Computed values

We ran HSE06 on the (110) surface plane of NaEu(C$_2$O$_4$)(SO$_3$)·3H$_2$O [P$\bar{1}$, #2] (top layer O (out of OH$_2$), then H, OS, O, 2 H (out of OH$_2$) and H, from the bulk band edges) and found that its electron affinity is 5.09 eV.
We ran HSE06 on the (001) surface of Cu2ZnSiSeS3 [Cm] (ending in half a plane of Cu over Se, from the bulk band edges) and found that its electron affinity is 2.83 eV.
We ran r2SCAN+rVV10 on the (100) surface plane of C$_4$H$_4$BrCsN$_2$O$_3$ [P2$_1$/c, #14] (top layer Br, then CsO, from the bulk band edges) and found that its electron affinity is 2.57 eV.
When the (10$\bar{1}$0) surface plane of BaIrSbO$_6$ [P312, #149] (top layer a half-occupied layer of BaO$_2$, then Sb, from the bulk band edges) is calculated with r²SCAN, the electron affinity is 4.30 eV.
We ran r²SCAN on the (010) surface plane of Y$_2$O$_2$(O$_2$) [C2/m, #12] (top layer YO$_2$, then YO$_2$, from the bulk band edges) and found that its electron affinity is 0.44 eV.
We ran r²SCAN on the (103) surface plane of anti-Ruddlesden–Popper Ca$_4$As$_2$O (top layer a half-occupied layer of Ca, then As, from the bulk band edges) and found that its electron affinity is 0.56 eV.
We ran r²SCAN on the (11$\bar{2}$0) surface plane of La$_4$Ge$_3$S$_{12}$ [R3c, #161] (top layer S (out of LaS$_2$), then LaS (out of LaS$_2$) and GeS, from the bulk band edges) and found that its electron affinity is 4.07 eV.
When the (110) surface of LiSiB6 [Cmce] (ending in B over B and LiSiB4, from the bulk band edges) is calculated with HSE06, the electron affinity is 2.79 eV.
When the (100) surface plane of CuAu-ordered Ga$_{0.5}$Al$_{0.5}$N (top layer GaN, then AlN, from the bulk band edges) is calculated with HSE06, the electron affinity is 2.62 eV.
We ran HSE06 on the (021) surface plane of ordered Ga$_{0.125}$Al$_{0.875}$N [Cm, #8] (top layer GaAl$_3$N$_4$, then Al$_4$N$_4$, from the bulk band edges) and found that its electron affinity is 1.39 eV.
We ran HSE06 on the (101) surface of Li2CuO2 [Immm] (ending in Cu over Li, from the bulk band edges) and found that its electron affinity is 2.57 eV.
When the (110) surface plane of La$_2$Cu$_2$O$_5$ [Pbam, #55] (top layer a half-occupied layer of O, then La, from the bulk band edges) is calculated with r²SCAN, the electron affinity is 3.05 eV.
We ran r²SCAN on the (001) surface plane of Ca$_2$ZrSi$_4$O$_{12}$ [P2$_1$/m, #11] (top layer 2 O, then 2 Zr, from the bulk band edges) and found that its electron affinity is 2.02 eV.
When the (112) surface of Cu2MgSiSe2S2 [Fmm2] (ending in MgSiSeS over Cu2SeS, from the bulk band edges) is calculated with HSE06, the electron affinity is 3.57 eV.
We ran r2SCAN+rVV10 on the (111) surface plane of Sr$_2$HfS$_4$ [Pbam, #55] (top layer 2 S, then Sr, from the bulk band edges) and found that its electron affinity is 2.65 eV.
When the (100) surface plane of Ba$_2$SrSb$_2$ [P2$_1$/c, #14] (top layer Sr, then Sb, from the bulk band edges) is calculated with r2SCAN+rVV10, the electron affinity is 2.16 eV.
We ran HSE06 on the (211) surface plane of LuCu$_2$O$_4$ [I4$_1$/a, #88] (top layer LuO$_2$, then Cu$_3$O$_2$, from the bulk band edges) and found that its electron affinity is 4.75 eV.
When the (1$\bar{1}$0) surface plane of C$_7$H$_{12}$Li$_2$O$_{11}$S [P$\bar{1}$, #2] (top layer Li, then O and H, from the bulk band edges) is calculated with HSE06, the electron affinity is 2.14 eV.
We ran HSE06 on the (110) surface plane of TiO$_2$-II [Pbcn, #60] (top layer O, then Ti, from the bulk band edges) and found that its electron affinity is 4.16 eV. In experiments on TiO2 (phase not stated), the electron affinity is 4.8 eV (single crystal, (110) face, derived from measured work function minus bulk Fermi level depth, UPS and conductivity).
When the (100) surface of Sr2Bi2O5 [Pnma] (ending in O over Bi, from the bulk band edges) is calculated with r²SCAN, the electron affinity is 2.53 eV.
We ran r2SCAN+rVV10 on the (100) surface of beta-PtI2 [P21/c] (ending in I over Pt, I and I, from the bulk band edges) and found that its electron affinity is 4.33 eV.
We ran r²SCAN on the (001) surface of karrooite (MgTi2O5) [Cmcm] (ending in MgO over O, from the bulk band edges) and found that its electron affinity is 2.32 eV.
We ran r²SCAN on the (10$\bar{1}$2) surface plane of Li$_2$CeP$_2$ [P$\bar{3}$m1, #164] (top layer P, then Li, from the bulk band edges) and found that its electron affinity is 3.69 eV.
We ran r²SCAN on the (10$\bar{1}$0) surface plane of ordered Mg$_{0.8}$Cd$_{0.2}$S [P3m1, #156] (top layer Mg$_3$Cd$_2$S$_5$, then Mg$_5$S$_5$, from the bulk band edges) and found that its electron affinity is 3.57 eV.